Compound; Symmetry; System; Theory; Remark; Result
Pd15P2; R-3, #148; -; rev-vdW-DF2; -; "nearest-neighbour Pd-Pd distance 2.667 angstrom; closest P-Pd contact 2.263 angstrom"
Pd; Fm-3m, #225; in tension along [110], other stresses relaxed; DFT (r2SCAN); "a lower, probably false magnetic state was set aside; run without spin, though a magnetic state lies lower at the highest stress"; "shortest Pd–Pd bond length at peak stress among bonds present in the unstrained crystal 2.72 angstrom; d_max(Pd–Pd) at peak stress over the neighbour pairs of the undeformed lattice 3.04 angstrom"